Computed values

[r²SCAN] PrSmTe₃ in Pnma: energy of formation = -1.74 eV/atom
[r2SCAN+rVV10] NaPt₂Se₃ in P6₃mc: energy of formation = -0.65 eV/atom